Simulation summary

* Y2RhZn6 (P-3m1), (11-20) surface, 11.1 Å film: r2SCAN+SOC work function Φ 4.09 eV
* Cu5Ni4 (101) surface (I4/mmm), d_slab = 9.5 Å: HSE06 (remark: doubtful) work function Φ 4.30 eV
* CaCo4Sn6, (001) film, about 9 Å thick (on the ordered crystal's own axes), with Si for the outermost Sn: HSE12s work function Φ 4.94 eV
* Fe2Pd6Cu (Fmmm), (010) surface, 10.9 Å film: r2SCAN work function Φ 4.71 eV